Simulation summary

DFT-LDA run on K2CsOCl [P4/mbm] finished: effective mass of electrons = 0.36 m0
SevenNet-0 (machine-learned potential) run on KGeO6I [P312] finished: bulk elastic modulus = 56 GPa
GGA-PBEsol run on Mo2CSi [Pmn21] finished: formation energy = -0.2 eV/atom
r²SCAN run on intermetallic TaWMo2 [Cmmm] finished: cell volume per atom = 16 A^3/atom
HSE run on MgLaPdSi2 (magnesium lanthanum palladium silicide) [F222] finished: calculated band-gap energy = 0.0 eV
HSE run on Ta5Ni [C2/m] finished: lowest ω_opt(Γ) (< 0 if imaginary) = 99.06 cm⁻¹
HSE12s run on Cu2TiAs2 [P-3m1] (remark: without LO-TO splitting) finished: top zone-centre optical mode = 237 cm⁻¹
PBEsol+U run on InGaV2O8 [C2/m] finished: modulus of rigidity (Hill average) = 49.57 GPa, Young's modulus E in the Hill approximation = 126.0 GPa, frequency of the highest optical mode at Γ in the computed cell = 934.7 cm⁻¹, InVO4–GaVO4 mixing energy (Cmcm endmembers as reference) = -0.754 meV atom⁻¹, Hill-averaged Poisson ratio = 0.272, longitudinal sound speed in the polycrystalline material = 5.872 km s⁻¹
HSEsol run on V2MoSi (vanadium molybdenum silicide) [Ama2] (remark: doubtful: the average over energy may be far from the value at the Fermi level itself, and can even change the other way) finished: density of states within about 0.2 eV of the Fermi energy = 0.327 states/eV per atom
r2SCAN+SOC run on Fr6Te2SeS [P3] finished: cell volume per atom = 50 A^3/atom
GW (G₀W₀@PBEsol) run on L10 PtFe, pressure: 3 GPa finished: density of states within about 0.2 eV of the Fermi energy = 0.689 states/eV per atom, spin polarization around the Fermi energy = -51.30 %
r2SCAN+SOC run on intermetallic Rh3Al [P63/mmc] finished: density of states within about 0.2 eV of the Fermi energy = 0.685 states/eV per atom
r2SCAN+SOC run on intermetallic CaMgLaAg [P4mm] finished: formation energy = -0.2 eV/atom
r²SCAN run on Cd3SnSTe3 [Pm] finished: calculated band-gap energy = 0.0 eV
GGA-PBEsol run on MnNiPdO6 (manganese nickel palladium oxide) [P312] (remark: doubtful: it includes the strain energy of another functional's geometry) finished: formation energy = -0.9 eV/atom
HSE run on VW3CN [Imm2], biaxially strained by -1.5% in the (010) plane finished: density of states within about 0.2 eV of the Fermi energy = 0.256 states/eV per atom, energy difference ΔE with respect to the unstrained lattice = 13.82 meV atom⁻¹, mean biaxial stress (tension positive) = -13.17 GPa
SOGGA run on Sr2CaGaN3 (strontium calcium gallium nitride) [P4/mmm], +5.4% [110]/[001] shear strain finished: calculated band-gap energy = 0.0 eV
PBE0 run on FeBaSeO6 [P312], lattice parameters set to BaFeTeO6 values (remark: doubtful) finished: calculated band-gap energy = 3.1 eV
GGA-PBEsol run on NaCeS2 (sodium cerium sulfide) [R-3m] finished: formation energy = -1.7 eV/atom
r²SCAN run on HfSi6C2Ge5 [R3m] finished: calculated density = 4.632 g/cm³, mean nearest-neighbor separation = 2.199 Å, lattice parameter a = 3.756 Å, lattice constant c = 64.64 Å, mean bond length between the Hf site and its 3 nearest neighbours = 2.221 Å
r2SCAN+rVV10 run on Zr3TeS3Se2 [Cm] finished: formation energy = -1.6 eV/atom
GGA-PBEsol run on In2Al3P5 (indium aluminum phosphide) [I-4m2] finished: bulk elastic modulus = 79 GPa
MACE-MPA-0 (machine-learned potential) run on YNiCdSi2 [I-4m2] (remark: without LO-TO splitting) finished: top zone-centre optical mode = 443 cm⁻¹
r2SCAN+D3(BJ) run on intermetallic Zn5Cu4 [I4/mmm], pressure: 4 GPa finished: density of states within about 0.2 eV of the Fermi energy = 0.197 states/eV per atom
r2SCAN+D3(BJ) run on MgZnPb2Br8 (magnesium zinc lead bromide) [C2/m], -1.5% strain applied along the [010] axis (remark: without LO-TO splitting) finished: top zone-centre optical mode = 228 cm⁻¹
HSE03 run on Lu2B (lutetium boride) [Fm-3m] finished: bulk elastic modulus = 82 GPa
HSE run on CaRhCoP2 [I-4m2], +4.5% shear strain between [110] and [001] (remark: doubtful: the cells may differ in a second way, such as a distortion that only some of them made, so their differences needn't come from the stated change) finished: net spin moment = 0.3 μ_B/atom
r2SCAN+D3(BJ) run on monoclinic As2Se3 [P21/c], -3% uniaxial strain along [001] finished: energy difference ΔE with respect to the unstrained lattice = 5.920 meV atom⁻¹, tension-positive uniaxial stress = -2.304 GPa
vdW-DF2 run on V2HfS4Se2 [P-3m1] finished: density of states within about 0.2 eV of the Fermi energy = 0.472 states/eV per atom, spin polarization around the Fermi energy = 89.80 %, maximum local spin moment = 1.201 Bohr magnetons
GGA-PBEsol run on MgInGa4S8 [F-43m] finished: bulk elastic modulus = 75 GPa
GGA-PBEsol run on SrWO4 (strontium tungsten oxide) [R-3m] finished: lowest ω_opt(Γ) (< 0 if imaginary) = -192.7 cm⁻¹, orientationally averaged electronic relative permittivity ε_r,∞ = 7.219, orientationally averaged refractive index in the long-wavelength limit = 2.687, linear birefringence (e-ray index minus o-ray index) = -0.540; vs experimental value: SrWO4 (scheelite, I41/a): refractive index = 1.8947 (single crystal, at 589.3 nm, in the basal plane, minimum deviation prism)
MS2 run on Cu2SiTe3 [Imm2] finished: density of states within about 0.2 eV of the Fermi energy = 0.119 states/eV per atom